Simulation summary

SevenNet-l3i5+D3(BJ) (machine-learned potential) gives La2ScAlS6 (P4/mmm) a formation energy of -1.76 eV/atom.